Computed values

Formula	Space group	System	Method	Remark	Result
phenacite-type Ge$_3$N$_4$	-	+1.5% uniaxial strain along [0001]	PBEsol	-	hole mass (harmonic mean over directions) 1.580 m_e; energy relative to the unstrained cell 2.906 meV/atom; uniaxial stress, positive in tension 5.285 GPa
fluorite-type CoSi$_2$	Fm-3m	+0.8% biaxial strain in the (110) plane	LDA	-	density of states within about 0.2 eV of the Fermi level 0.337 states/eV per atom; mean Fermi velocity 7.554 10⁵ m/s; energy relative to the unstrained cell 1.607 meV/atom; mean in-plane stress, positive in tension 2.566 GPa
In$_6$P$_5$As	C222	-0.8% biaxial strain in the (001) plane	r2SCAN	without LO-TO splitting	highest zone-center phonon frequency 335 cm-1
HfGeSi$_2$O$_8$	R3m	-	PBE	-	mean electron effective mass 0.62 m_e